We ran LDA on 4H-silicon carbide and found that its total-energy difference E − E_R3m is 0.00 meV/atom.